DFT results

At the ωB97X-D3(BJ) level, an intermediate of the gas-phase ligand exchange Co(Me-amd)2 + Al(CH3)3 → Co(Me-amd)(CH3) + Al(Me-amd)(CH3)2 (quartet, with both the old and the new bonds; Me-amd: N,N'-dimethylacetamidinate) shows a Co-N bond length (bond that breaks during the reaction) of 2.01 Å, a Mayer bond order for the cobalt–nitrogen bond that undergoes cleavage in the reaction of 0.55, an Al-C bond length (bond that breaks during the reaction) of 2.05 Å, a Mayer bond order for the aluminum–carbon bond that undergoes cleavage in the reaction of 0.74, a Co–C distance (bond formed in the reaction) of 2.30 Å and a Co-C Mayer bond order (bond formed by the reaction) of 0.39.